Calculated properties

We ran PBEsol on Au$_2$CoSn [P-6m2] (remark: not the ground state) and found that its formation energy is 0.32 eV/atom.
We ran AM05 on In3As2Sb [I-4m2] and found that its formation energy is -0.15 eV/atom.
When TaSbO$_5$ [Pm] is calculated with PBEsol, the formation energy is -2.06 eV/atom.
We ran PET-OMat-S (machine-learned potential) on CaLa$_4$HgSe$_8$ [I-4] and found that its formation energy is -1.71 eV/atom.
When PtPd2NiSi4 [Pm] is calculated with SevenNet-l3i5 (machine-learned potential), the formation energy is -0.55 eV/atom.
When Mg$_2$SnGeO$_6$ [R3] is calculated with PBEsol (remark: doubtful: it includes the strain energy of another functional's geometry), the formation energy is -2.16 eV/atom.
We ran LDA on CdMgAsCl [P3m1] and found that its formation energy is -0.58 eV/atom.
We ran PBE on DyMnB$_4$ [Pbam] and found that its formation energy is -0.66 eV/atom.